First-principles data

NbRuAu(100) in Cmcm, 9.2 Å thin film by HSE06 (remark: doubtful: it includes the strain energy of another functional's geometry) → specific surface energy 2.25 J m-2
ordered Cd0.25Hg0.25Zn0.5Te0.75Se0.25 in Pm by PBEsol → Voigt–Reuss–Hill shear modulus 17.95 GPa, E_VRH 47.86 GPa, max. Γ phonon freq. (computed cell) 200.8 1/cm, enthalpy of mixing ΔH_mix from the Pm end members CdHgZn2Te4 and CdHgZn2Se4 -4.209 meV atom⁻¹, Hill-averaged Poisson ratio 0.333, isotropic aggregate VP 3.358 km/s